Computed values

With r2SCAN with HSE06 band edges, we obtain for hafnium-site potassium (K$_{Hf}$) in ordered Hf$_{0.5}$Zr$_{0.5}$O$_{2}$ [P2$_{1}$, no. 4] (an ordered alloy, in the growth that favours it most, with chemical potentials relative to the elements of -2.19 eV for K and -9.21 eV for Hf) (remark: not checked against measurements) a defect formation energy of the +3 charge state for E$_{F}$ at the valence band edge of 3.88 eV, a defect formation energy of the +2 charge state for E$_{F}$ at the valence band edge of 3.76 eV, a defect formation energy of the +1 charge state for E$_{F}$ at the valence band edge of 4.58 eV, a defect formation energy of the 0 charge state for E$_{F}$ at the valence band edge of 5.76 eV, a defect formation energy of the -1 charge state for E$_{F}$ at the valence band edge of 6.83 eV and a defect formation energy of the -3 charge state for E$_{F}$ at the valence band edge of 9.93 eV.
Calculations on argon at an interstitial site (Ar$_{i}$) in cubic BAs [F$\bar{4}$3m, no. 216] (in the growth that favours it most, with chemical potentials relative to the elements of 0 eV for Ar) with r2SCAN with HSE06 band edges (remark: a lower state may be missing; not converged with the cell's size; not checked against measurements) yield a defect formation energy of the 0 charge state for E$_{F}$ at the valence band edge of 11.29 eV and a defect formation enthalpy with the Fermi energy at midgap of 11.29 eV.
Calculations on aluminum-site potassium (K$_{Al}$) in MgAl$_{2}$O$_{4}$ spinel [Fd$\bar{3}$m, no. 227] (in the growth that favours it most, with chemical potentials relative to the elements of -2.28 eV for K and -6.77 eV for Al) with r2SCAN with HSE06 band edges + a polaron self-interaction correction (remark: not converged with the cell's size; not checked against measurements) yield a defect formation energy of the -1 charge state for E$_{F}$ at the valence band edge of 8.25 eV.
Calculations on potassium at an interstitial site (K$_{i}$) in Bi$_{3}$SbTe$_{6}$ [R$\bar{3}$m, no. 166] (an ordered alloy, in the growth that favours it most, with chemical potentials relative to the elements of -2.13 eV for K) with r2SCAN+rVV10 with HSE06 band edges (remark: a lower state may be missing; not converged with the cell's size; not checked against measurements) yield a defect formation energy of the +1 charge state for E$_{F}$ at the valence band edge of 1.00 eV and a defect formation enthalpy with the Fermi energy at midgap of 1.35 eV.
Calculations on aluminum-site indium (In$_{Al}$) in ordered Ga$_{0.5}$Al$_{0.5}$Sb [P$\bar{4}$m2, no. 115] (an ordered alloy, in the growth that favours it most, with chemical potentials relative to the elements of 0 eV for In and -0.07 eV for Al) with r2SCAN+rVV10 with HSE06 band edges (remark: not checked against measurements) yield a defect formation energy of the 0 charge state for E$_{F}$ at the valence band edge of 0.09 eV and a defect formation enthalpy with the Fermi energy at midgap of 0.09 eV.
With r2SCAN with HSE06 band edges, we obtain for oxygen-site silicon (Si$_{O}$) in tetragonal BaTiO$_{3}$ [P4mm, no. 99] (on the 1b site with 2 Ti neighbours at a mean 2.05 Å, in the growth that favours it most, with chemical potentials relative to the elements of -0.73 eV for Si and -5.08 eV for O) (remark: the perfect host is probably unstable at 0 K; a lower state may be missing; not checked against measurements) a defect formation energy of the +2 charge state for E$_{F}$ at the valence band edge of -1.53 eV.
Calculations on interstitial Pd in Aurivillius-phase SrBi2Ta2O9 [Cmc21] (in the growth that favours it most, with chemical potentials relative to the elements of 0 eV for Pd) with r2SCAN with HSE06 band edges (remark: a lower state may be missing; not checked against measurements) yield a defect formation energy of the +4 charge state for E$_{F}$ at the valence band edge of -4.84 eV, a defect formation energy of the +3 charge state for E$_{F}$ at the valence band edge of -3.69 eV, a defect formation energy of the +2 charge state for E$_{F}$ at the valence band edge of -2.45 eV, a defect formation energy of the +1 charge state for E$_{F}$ at the valence band edge of -0.01 eV, a defect formation energy of the 0 charge state for E$_{F}$ at the valence band edge of 2.61 eV and a defect formation enthalpy with the Fermi energy at midgap of 1.32 eV.
Calculations on gallium-site tungsten (W$_{Ga}$) in ordered Ga$_{0.75}$Al$_{0.25}$P [P$\bar{4}$3m, no. 215] (an ordered alloy, in the growth that favours it most, with chemical potentials relative to the elements of 0 eV for W and -0.21 eV for Ga) with r2SCAN with HSE06 band edges (remark: not checked against measurements) yield a defect formation energy of the +3 charge state for E$_{F}$ at the valence band edge of 2.31 eV, a defect formation energy of the +2 charge state for E$_{F}$ at the valence band edge of 1.88 eV, a defect formation energy of the +1 charge state for E$_{F}$ at the valence band edge of 1.82 eV, a defect formation energy of the 0 charge state for E$_{F}$ at the valence band edge of 2.99 eV, a defect formation energy of the -1 charge state for E$_{F}$ at the valence band edge of 4.76 eV and a defect formation energy of the -2 charge state for E$_{F}$ at the valence band edge of 7.37 eV.
Calculations on chlorine at an interstitial site (Cl$_{i}$) in ordered Mg$_{0.5}$Zn$_{0.5}$Se [P$\bar{4}$m2, no. 115] (an ordered alloy, in the growth that favours it most, with chemical potentials relative to the elements of -1.9 eV for Cl) with r2SCAN+rVV10 with HSE06 band edges (remark: a lower state may be missing; not checked against measurements) yield a defect formation energy of the +2 charge state for E$_{F}$ at the valence band edge of 1.17 eV and a defect formation energy of the -1 charge state for E$_{F}$ at the valence band edge of 4.08 eV.
Calculations on Sn on Nb's site in ferroelectric LiNbO3 [R3c] (with the pure elements as reservoirs) with hybrid DFT (HSE06) (remark: a hybrid suits this metal reservoir poorly; not checked against measurements) yield a defect formation energy of the +2 charge state for E$_{F}$ at the valence band edge of 3.91 eV and a defect formation energy of the +1 charge state for E$_{F}$ at the valence band edge of 5.13 eV.
With r2SCAN with HSE06 band edges + a polaron self-interaction correction, we obtain for indium-site scandium (Sc$_{In}$) in ordered In$_{0.125}$Al$_{0.875}$N [Cm, no. 8] (an ordered alloy, with chemical potentials relative to the elements of -4.17 eV for Sc and 0 eV for In) (remark: not checked against measurements) a defect formation energy of the +1 charge state for E$_{F}$ at the valence band edge of 0.56 eV.
Calculations on zinc-site arsenic (As$_{Zn}$) in ordered Mg$_{0.125}$Zn$_{0.875}$Se [F$\bar{4}$3m, no. 216] (an ordered alloy, on the 4b site with 4 Se neighbours at a mean 2.47 Å, in the growth that favours it most, with chemical potentials relative to the elements of 0 eV for As and -1.47 eV for Zn) with r2SCAN with HSE06 band edges (remark: not checked against measurements) yield a defect formation energy of the +2 charge state for E$_{F}$ at the valence band edge of 0.06 eV, a defect formation energy of the +1 charge state for E$_{F}$ at the valence band edge of 0.19 eV, a defect formation energy of the 0 charge state for E$_{F}$ at the valence band edge of 1.93 eV, a defect formation energy of the -1 charge state for E$_{F}$ at the valence band edge of 4.07 eV and a defect formation enthalpy with the Fermi energy at midgap of 1.44 eV.
With r2SCAN+rVV10 with HSE06 band edges, we obtain for antimony-site molybdenum (Mo$_{Sb}$) in stibnite Sb$_{2}$S$_{3}$ [Pnma, no. 62] (on the 4c site with 5 S neighbours at a mean 2.70 Å, in the growth that favours it most, with chemical potentials relative to the elements of -1.92 eV for Mo and 0 eV for Sb) (remark: not checked against measurements) a defect formation energy of the +3 charge state for E$_{F}$ at the valence band edge of -0.17 eV, a defect formation energy of the +2 charge state for E$_{F}$ at the valence band edge of 0.33 eV, a defect formation energy of the +1 charge state for E$_{F}$ at the valence band edge of 1.05 eV, a defect formation energy of the 0 charge state for E$_{F}$ at the valence band edge of 1.79 eV, a defect formation energy of the -1 charge state for E$_{F}$ at the valence band edge of 3.32 eV and a defect formation energy of the -2 charge state for E$_{F}$ at the valence band edge of 4.71 eV.
With hybrid DFT (HSE06), we obtain for Cd on Ge's site in alpha-quartz GeO2 [P3121] (with the pure elements as reservoirs) (remark: not converged with the cell's size; not checked against measurements) a defect formation energy of the +4 charge state for E$_{F}$ at the valence band edge of 0.97 eV and a defect formation energy of the +3 charge state for E$_{F}$ at the valence band edge of 1.59 eV.
With r2SCAN with HSE06 band edges, we obtain for Re on Al's site in luzonite Ga3AlAs4 [P-43m] (an ordered alloy, in the growth that favours it most, with chemical potentials relative to the elements of 0 eV for Re and -1.09 eV for Al) (remark: the defect may not keep this charge in a larger cell; not checked against measurements) a defect formation energy of the +3 charge state for E$_{F}$ at the valence band edge of 2.69 eV and a defect formation energy of the -2 charge state for E$_{F}$ at the valence band edge of 5.98 eV.
With r2SCAN with HSE06 band edges, we obtain for indium-site phosphorus (P$_{In}$) in ordered In$_{0.25}$Al$_{0.75}$As [P$\bar{4}$3m, no. 215] (an ordered alloy, in the growth that favours it most, with chemical potentials relative to the elements of -0.24 eV for P and -0.78 eV for In) (remark: not checked against measurements) a defect formation energy of the +2 charge state for E$_{F}$ at the valence band edge of 0.13 eV, a defect formation energy of the +1 charge state for E$_{F}$ at the valence band edge of 0.93 eV, a defect formation energy of the 0 charge state for E$_{F}$ at the valence band edge of 2.13 eV, a defect formation energy of the -1 charge state for E$_{F}$ at the valence band edge of 3.98 eV, a defect formation energy of the -2 charge state for E$_{F}$ at the valence band edge of 6.27 eV and a defect formation enthalpy with the Fermi energy at midgap of 2.01 eV.
Calculations on bismuth-site strontium (Sr$_{Bi}$) in rhombohedral Bi$_{2}$Se$_{3}$ [R$\bar{3}$m, no. 166] (in the growth that favours it most, with chemical potentials relative to the elements of -4.82 eV for Sr and -1.09 eV for Bi) with r2SCAN+rVV10 with HSE06 band edges + a hydrogenic model with r2SCAN's band mass (remark: not checked against measurements) yield a defect formation energy of the 0 charge state for E$_{F}$ at the valence band edge of 0.92 eV.
With r2SCAN with HSE06 band edges, we obtain for Pt on Mg's site in MgZn3Se4 [P-43m] (an ordered alloy, in the growth that favours it most, with chemical potentials relative to the elements of -0.21 eV for Pt and -2.36 eV for Mg) (remark: the defect may not keep this charge in a larger cell; an unsure finite-size correction; not checked against measurements) a defect formation energy of the +3 charge state for E$_{F}$ at the valence band edge of 1.38 eV.
With r2SCAN with HSE06 band edges, we obtain for titanium at an interstitial site (Ti$_{i}$) in ordered ZnSe$_{0.25}$S$_{0.75}$ [P$\bar{4}$3m, no. 215] (an ordered alloy, in the growth that favours it most, with chemical potentials relative to the elements of -1.35 eV for Ti) (remark: a lower state may be missing; not checked against measurements) a defect formation energy of the +2 charge state for E$_{F}$ at the valence band edge of -0.41 eV, a defect formation energy of the +1 charge state for E$_{F}$ at the valence band edge of 1.30 eV, a defect formation energy of the -2 charge state for E$_{F}$ at the valence band edge of 11.07 eV and a defect formation enthalpy with the Fermi energy at midgap of 2.62 eV.
Calculations on zirconium-site germanium (Ge$_{Zr}$) in zircon-type ZrSiO$_{4}$ (in the growth that favours it most, with chemical potentials relative to the elements of -3.25 eV for Ge and -9.29 eV for Zr) with r2SCAN with HSE06 band edges (remark: not checked against measurements) yield a defect formation energy of the +2 charge state for E$_{F}$ at the valence band edge of 1.91 eV, a defect formation energy of the 0 charge state for E$_{F}$ at the valence band edge of 2.90 eV, a defect formation energy of the -1 charge state for E$_{F}$ at the valence band edge of 6.86 eV, a defect formation energy of the -2 charge state for E$_{F}$ at the valence band edge of 10.64 eV and a defect formation enthalpy with the Fermi energy at midgap of 2.90 eV.
Calculations on gallium-site vanadium in 3C-GaP (in the growth that favours it most, with chemical potentials relative to the elements of -1.72 eV for V and -0.93 eV for Ga) with r2SCAN with HSE06 band edges (remark: not checked against measurements) yield a defect formation energy of the +2 charge state for E$_{F}$ at the valence band edge of 1.84 eV, a defect formation energy of the 0 charge state for E$_{F}$ at the valence band edge of 1.42 eV, a defect formation energy of the -1 charge state for E$_{F}$ at the valence band edge of 3.12 eV, a defect formation energy of the -2 charge state for E$_{F}$ at the valence band edge of 5.73 eV and a defect formation enthalpy with the Fermi energy at midgap of 1.42 eV.
With r2SCAN+rVV10 with HSE06 band edges, we obtain for nitrogen-site bromine (Br$_{N}$) in hexagonal BN (in the growth that favours it most, with chemical potentials relative to the elements of -1.08 eV for Br and -2.81 eV for N) (remark: not converged with the cell's size; an unsure finite-size correction; not checked against measurements) a defect formation energy of the -3 charge state for E$_{F}$ at the valence band edge of 22.56 eV.